Simulation summary

DFT (r2SCAN) gives a Ga atom (neighbours O at 1.84, 1.86, 1.96 and 1.99 Å; nearest metal Zn at 2.58 Å; 1.98 Å from the defect) at an O vacancy (charge +1; the missing O was bonded to 1 Ga and 2 Zn; nearest metals Zn at 1.5 Å, Ga at 2.0 Å, Zn at 2.8 Å, Ga at 3.0 Å and Zn at 3.1 Å) in amorphous Ga-Zn-O with Ga:Zn = 2:1 (remark: a learned potential made the glass; this form is never the stable one in HSE06) a net s spin on the atom (in its PAW sphere) of 0.035 electrons, a net p spin on the atom (in its PAW sphere) of 0.064 electrons and a net d spin on the atom (in its PAW sphere) of 0.018 electrons.
LAK on r2SCAN geometries predicts that a Ga atom (neighbours O at 1.82, 1.82, 1.86 and 1.93 Å; nearest metal Ga at 2.82 Å; 3.41 Å from the defect) at an O vacancy (charge +1; the missing O was bonded to 2 Ga and 2 Zn; nearest metals Ga at 2.0 Å, Ga at 2.1 Å, Zn at 2.5 Å, Zn at 2.7 Å and Ga at 3.1 Å) in amorphous Ga-Zn-O with Ga:Zn = 5:1 (remark: a learned potential made the glass; this form is never the stable one in HSE06) has a net s spin on the atom (in its PAW sphere) of 0.004 electrons, a net p spin on the atom (in its PAW sphere) of 0.003 electrons and a net d spin on the atom (in its PAW sphere) of 0.000 electrons.
LAK on r2SCAN geometries gives an In atom (neighbours O at 2.12, 2.13, 2.16, 2.18 and 2.23 Å; nearest metal Zn at 2.90 Å; 4.95 Å from the defect) at an O vacancy (charge +1; the missing O was bonded to 1 In, 1 Ga and 1 Zn; nearest metals Ga at 1.9 Å, In at 2.1 Å, Zn at 2.2 Å, Ga at 3.6 Å and Ga at 3.7 Å) in amorphous InGaZnO4 (cooled at 3 K/ps) (remark: a learned potential made the glass; this form is never the stable one in HSE06) a net s spin on the atom (in its PAW sphere) of 0.004 electrons, a net p spin on the atom (in its PAW sphere) of 0.002 electrons and a net d spin on the atom (in its PAW sphere) of 0.000 electrons.
HSE06 on r2SCAN geometries predicts that a Zn atom (neighbours O at 1.87, 1.93 and 1.96 Å; nearest metal Zn at 2.85 Å; 2.19 Å from the defect) at an O vacancy (charge +1; the missing O was bonded to 1 In, 1 Ga and 2 Zn; nearest metals Ga at 1.9 Å, Zn at 2.2 Å, Zn at 2.2 Å, In at 2.9 Å and Ga at 3.2 Å) in amorphous In-Ga-Zn-O (In:Ga:Zn = 4:2:3) (remark: a learned potential made the glass; this form is never the stable one in HSE06) has a net s spin on the atom (in its PAW sphere) of 0.005 electrons, a net p spin on the atom (in its PAW sphere) of 0.016 electrons and a net d spin on the atom (in its PAW sphere) of 0.013 electrons.
HSE06 on r2SCAN geometries predicts that an In atom (neighbours O at 2.09, 2.11, 2.12, 2.13 and 2.32 Å; nearest metal Zn at 2.97 Å; 2.2 Å from the defect) at an O vacancy (charge +1; the missing O was bonded to 2 In, 1 Ga and 1 Zn; nearest metals Ga at 2.1 Å, In at 2.2 Å, In at 2.5 Å, Zn at 2.5 Å and In at 3.5 Å) in amorphous In-Ga-Zn oxide (In:Ga:Zn = 5:1:3) (remark: a learned potential made the glass; the structure isn't a minimum in HSE06; it may ionize in a larger cell; this form is never the stable one in HSE06) has a net s spin on the atom (in its PAW sphere) of 0.016 electrons, a net p spin on the atom (in its PAW sphere) of 0.015 electrons and a net d spin on the atom (in its PAW sphere) of 0.008 electrons.
HSE06 on r2SCAN geometries predicts that an In atom (neighbours O at 2.06, 2.14, 2.15, 2.18, 2.27 and 2.43 Å; nearest metal Zn at 3.11 Å; 4.31 Å from the defect) at an O vacancy (charge +1; the missing O was bonded to 3 Ga; nearest metals Ga at 1.7 Å, Ga at 2.7 Å, Ga at 3.2 Å, Zn at 3.3 Å and Zn at 3.4 Å) in amorphous In-Ga-Zn oxide (In:Ga:Zn = 1:2:1) (remark: a learned potential made the glass; this form is never the stable one in HSE06) has a net s spin on the atom (in its PAW sphere) of 0.002 electrons, a net p spin on the atom (in its PAW sphere) of 0.000 electrons and a net d spin on the atom (in its PAW sphere) of 0.000 electrons.
LAK on r2SCAN geometries predicts that an O atom (neighbours Zn at 1.98 Å (which has 3 O), Zn at 2.06 Å (4 O), In at 2.16 Å (5 O), Zn at 2.21 Å (4 O); 1.69 Å from the defect) at an O vacancy (charge +1; the missing O was bonded to 1 In and 3 Zn; nearest metals Zn at 1.6 Å, In at 2.1 Å, Zn at 2.1 Å, Zn at 2.5 Å and Zn at 3.1 Å) in amorphous In-Zn-O with In:Zn = 1:3 (remark: a learned potential made the glass; it may ionize in a larger cell; this form is never the stable one in HSE06) has a net s spin on the atom (in its PAW sphere) of 0.007 electrons and a net p spin on the atom (in its PAW sphere) of 0.052 electrons.
LAK on r2SCAN geometries predicts that an In atom (neighbours O at 2.03, 2.07, 2.09, 2.21 and 2.28 Å; nearest metal Zn at 2.93 Å; 2.31 Å from the defect) at an O vacancy (charge +1; the missing O was bonded to 1 In and 2 Ga; nearest metals Ga at 1.8 Å, Ga at 2.0 Å, In at 2.3 Å, Ga at 3.4 Å and Zn at 3.6 Å) in amorphous In-Ga-Zn-O (In:Ga:Zn = 2:3:1) (remark: a learned potential made the glass; this form is never the stable one in HSE06) has a net s spin on the atom (in its PAW sphere) of 0.003 electrons, a net p spin on the atom (in its PAW sphere) of 0.000 electrons and a net d spin on the atom (in its PAW sphere) of 0.003 electrons.